Calculated properties

m-HfO₂, titanium replacing hafnium, defect charge of 0
functional: r²SCAN
remark: such values missed their lab check
initial-state O 1s binding-energy shift from the perfect crystal (one atom 1.9 Å from the defect's centre, the lower in value of 2 sorts there): 0.27 eV
initial-state O 1s binding-energy shift from the perfect crystal (one atom 1.9 Å from the defect's centre, the higher in value of 2 sorts there): 0.42 eV
initial-state O 1s binding-energy shift from the perfect crystal (one atom 2.0 Å from the defect's centre): 0.19 eV
initial-state O 1s binding-energy shift from the perfect crystal (mean over 2 atoms 2.1 Å from the defect's centre): -0.04 eV
initial-state O 1s binding-energy shift from the perfect crystal (one atom 2.3 Å from the defect's centre, the lower in value of 2 sorts there): -0.18 eV
initial-state O 1s binding-energy shift from the perfect crystal (one atom 2.3 Å from the defect's centre, the higher in value of 2 sorts there): -0.11 eV

m-ZrO₂, chlorine replacing oxygen, defect charge +1, O site with CN = 3, host d(O–Zr) = 2.05–2.16 Å
functional: r²SCAN
remark: such values missed their lab check
initial-state O 1s binding-energy shift from the perfect crystal (one atom 2.6 Å from the defect's centre): 0.10 eV
initial-state O 1s binding-energy shift from the perfect crystal (one atom 2.7 Å from the defect's centre, the lower in value of 2 sorts there): 0.01 eV
initial-state O 1s binding-energy shift from the perfect crystal (one atom 2.7 Å from the defect's centre, the higher in value of 2 sorts there): 0.21 eV
initial-state O 1s binding-energy shift from the perfect crystal (one atom 2.8 Å from the defect's centre, the lower in value of 2 sorts there): 0.16 eV
initial-state O 1s binding-energy shift from the perfect crystal (one atom 2.8 Å from the defect's centre, the higher in value of 2 sorts there): 0.22 eV
initial-state O 1s binding-energy shift from the perfect crystal (mean over 2 atoms 3.0 Å from the defect's centre, the 3rd highest in value of 3 sorts there): 0.11 eV

hafnium zirconium oxide HfZrO₄ (space group #7), complex formed by nitrogen replacing oxygen and carbon replacing oxygen, orthorhombic (polar), alternately stacked (001) planes of Hf and Zr, defect charge -1, first site: O–Hf 2.12–2.24 Å (×2) and O–Zr 2.15–2.26 Å (×2), second site: O–Zr 2.04–2.16 Å (×2) and O–Hf 2.13 Å (×1)
functional: r²SCAN
remark: such values missed their lab check
initial-state O 1s binding-energy shift from the perfect crystal (one atom 3.5 Å from the defect's centre): 0.02 eV
initial-state O 1s binding-energy shift from the perfect crystal (one atom 4.3 Å from the defect's centre): -0.33 eV

α-Al₂O₃, complex formed by silicon replacing aluminum and carbon replacing oxygen, defect charge of -1
functional: r²SCAN
remark: such values missed their lab check
initial-state O 1s binding-energy shift from the perfect crystal (one atom 2.2 Å from the defect's centre, the lower in value of 2 sorts there): -0.57 eV
initial-state O 1s binding-energy shift from the perfect crystal (mean over 2 atoms 2.2 Å from the defect's centre, the higher in value of 2 sorts there): 0.10 eV
initial-state O 1s binding-energy shift from the perfect crystal (one atom 2.3 Å from the defect's centre): -0.35 eV
initial-state O 1s binding-energy shift from the perfect crystal (one atom 2.8 Å from the defect's centre, the lower in value of 2 sorts there): -0.96 eV
initial-state O 1s binding-energy shift from the perfect crystal (one atom 2.8 Å from the defect's centre, the higher in value of 2 sorts there): 0.02 eV
initial-state O 1s binding-energy shift from the perfect crystal (one atom 3.0 Å from the defect's centre, the lower in value of 2 sorts there): -0.64 eV

quartz (SiO₂) (space group #154), complex formed by phosphorus replacing silicon and gallium replacing silicon, defect charge of 0
functional: r²SCAN
remark: such values missed their lab check
initial-state O 1s binding-energy shift from the perfect crystal (one atom 0.6 Å from the defect's centre): 0.51 eV
initial-state O 1s binding-energy shift from the perfect crystal (one atom 2.3 Å from the defect's centre, the lower in value of 2 sorts there): -0.94 eV
initial-state O 1s binding-energy shift from the perfect crystal (one atom 2.3 Å from the defect's centre, the higher in value of 2 sorts there): 1.41 eV
initial-state O 1s binding-energy shift from the perfect crystal (one atom 2.6 Å from the defect's centre): 1.41 eV
initial-state O 1s binding-energy shift from the perfect crystal (one atom 2.7 Å from the defect's centre): -0.95 eV
initial-state O 1s binding-energy shift from the perfect crystal (one atom 2.8 Å from the defect's centre): 1.37 eV

indium gallium zinc oxide InGaZnO₄ (space group #10), complex formed by an interstitial fluorine atom and tin replacing gallium, row-ordered Ga/Zn, charge state 0
functional: r²SCAN
remark: such values missed their lab check
initial-state O 1s binding-energy shift from the perfect crystal (mean over 2 atoms 2.0 Å from the defect's centre, the lower in value of 2 sorts there): -0.11 eV
initial-state O 1s binding-energy shift from the perfect crystal (one atom 2.0 Å from the defect's centre, the higher in value of 2 sorts there): 0.24 eV
initial-state O 1s binding-energy shift from the perfect crystal (one atom 2.7 Å from the defect's centre): 0.47 eV
initial-state O 1s binding-energy shift from the perfect crystal (one atom 3.0 Å from the defect's centre): 0.37 eV
initial-state O 1s binding-energy shift from the perfect crystal (one atom 3.1 Å from the defect's centre, the lower in value of 2 sorts there): -0.44 eV
initial-state O 1s binding-energy shift from the perfect crystal (mean over 2 atoms 3.1 Å from the defect's centre, the higher in value of 2 sorts there): -0.17 eV

beta-Ga₂O₃, complex formed by an oxygen interstitial and silicon replacing gallium, +1 charge state, on the gallium site coordinated by 4 O at 1.84 to 1.87 Å and the oxygen site coordinated by 3 Ga at 1.84 to 1.94 Å
functional: r²SCAN
remark: such values missed their lab check
initial-state O 1s binding-energy shift from the perfect crystal (one atom 0.8 Å from the defect's centre): 2.03 eV
initial-state O 1s binding-energy shift from the perfect crystal (one atom 1.7 Å from the defect's centre): 2.25 eV
initial-state O 1s binding-energy shift from the perfect crystal (one atom 1.9 Å from the defect's centre): 0.65 eV
initial-state O 1s binding-energy shift from the perfect crystal (mean over 2 atoms 2.1 Å from the defect's centre): 1.08 eV
initial-state O 1s binding-energy shift from the perfect crystal (mean over 2 atoms 2.9 Å from the defect's centre): 0.16 eV
initial-state O 1s binding-energy shift from the perfect crystal (one atom 3.8 Å from the defect's centre): 0.31 eV

bixbyite In₂O₃, complex formed by nitrogen replacing oxygen and fluorine replacing oxygen, defect charge of 0
functional: r²SCAN
remark: such values missed their lab check
initial-state O 1s binding-energy shift from the perfect crystal (one atom 2.8 Å from the defect's centre, the lower in value of 2 sorts there): -0.21 eV
initial-state O 1s binding-energy shift from the perfect crystal (one atom 2.8 Å from the defect's centre, the higher in value of 2 sorts there): 0.20 eV
initial-state O 1s binding-energy shift from the perfect crystal (one atom 3.0 Å from the defect's centre): -0.28 eV
initial-state O 1s binding-energy shift from the perfect crystal (one atom 3.2 Å from the defect's centre, the 3rd highest in value of 3 sorts there): -0.20 eV
initial-state O 1s binding-energy shift from the perfect crystal (one atom 3.2 Å from the defect's centre, the 2nd highest in value of 3 sorts there): 0.11 eV
initial-state O 1s binding-energy shift from the perfect crystal (one atom 3.2 Å from the defect's centre, the highest in value of 3 sorts there): 0.22 eV